| crystal | symmetry | system | method | remark | result |
|---|---|---|---|---|---|
| Mo6W5V | Immm | Nb_Mo (next to 2 V and 6 W), 1/12 substitution | PBEsol | doubtful: it relaxed to a cell whose proportions differ from the given one's by over 8% | density of states N(E) averaged over approximately E_F ± 0.4 eV 0.495 states/eV per atom |
| HfTi4Mo3Si8 | Pmm2 | - | HSE06 | - | density of states N(E) averaged over approximately E_F ± 0.4 eV 0.379 states/eV per atom |
| TaNb2Ge6 | C222 | Zr substituting for Ta, 1 in 4 | PBEsol | - | density of states N(E) averaged over approximately E_F ± 0.4 eV 0.338 states/eV per atom |
| Nb4AlC3 | P63/mmc | Si substituting for C (site 1 of 2), 4.17% Si | HSE06 | - | density of states N(E) averaged over approximately E_F ± 0.4 eV 0.256 states/eV per atom |
| Co3V | Pm-3m | Pt_V, 1/8 substitution | rev-vdW-DF2 | - | density of states N(E) averaged over approximately E_F ± 0.4 eV 1.195 states/eV per atom |
| G-phase Al16Ni7Ti6 | - | Fe_Ni (site 1 of 2), 1/7 substitution | OFR2 | - | density of states N(E) averaged over approximately E_F ± 0.4 eV 0.483 states/eV per atom |
| ordered InP0.875As0.125 | Pmmm | As_In[0] (site 3 of 4), 32 atoms/cell | HSE06 | - | density of states N(E) averaged over approximately E_F ± 0.4 eV 0.352 states/eV per atom |
| Pt3PdGe2 | Pmc21 | - | PBEsol | - | density of states N(E) averaged over approximately E_F ± 0.4 eV 0.199 states/eV per atom; G_Hill 33.33 GPa; Hill-averaged Young's modulus 94.66 GPa; Poisson's ratio (Voigt–Reuss–Hill average) 0.420; speed of sound (longitudinal, polycrystalline) 3.990 km s⁻¹; v_t (polycrystal) 1.482 km s⁻¹ |